First-principles data

Crystal  Symmetry  System  Functional  Remark  Substitution energy E_sub [eV]
wurtzite gallium monoarsenide  -  Sb dopant on a Ga site, 1 in every 18 substituted  r2SCAN  doubtful  2.6
N3PZn2  Cmc21  As dopant on a P site, 1 in every 6 substituted  PET-OMat-S (machine-learned potential)  -  2.8
Sb2Se  P-3m1  Pb dopant on a Sb site (site 3 of 3), 1 in every 24 substituted  r2SCAN+D3(BJ)  -  0.3
Cu2HgSnTe4  I-42m  Fe dopant on a Cu site, 1 in every 8 substituted  BLYP  doubtful: it includes the strain energy of another functional's geometry  0.4
BaS3Te  Pnma  Pb dopant on a Ba site, 1 in every 8 substituted  AM05  doubtful: it includes the strain energy of another functional's geometry  3.9
dipalladium silicide (Pd2Si)  P31m  Sn dopant on a Pd site (4-fold site), 1 in every 18 substituted  PET-OMat-S (machine-learned potential)  -  2.9
lanthanum stannate (La2Sn2O7)  Fd-3m  Fe dopant on a Sn site, 1 in every 8 substituted  vdW-DF2  doubtful: it includes the strain energy of another functional's geometry  1.8
ordered Mg0.5Hg0.5Se  I-42d  Ga dopant on a Mg site, 1 in every 10 substituted  r2SCAN  -  2.1
NaO8Rb3W2  P-3m1  Cl dopant on an O site (2-fold site), 1 in every 24 substituted  r2SCAN  -  2.9
Rh3W  P63/mmc  Pd dopant on a W site, 1 in every 6 substituted  r2SCAN  -  1.4
CsRb2OsO4  I-4m2  Rh substituting for Os, 1 in 4  PBEsol  -  1.5
CaTi2O4-type magnesium aluminium oxide  -  Bi dopant on a Mg site, 1 in every 10 substituted  PBEsol  -  9.0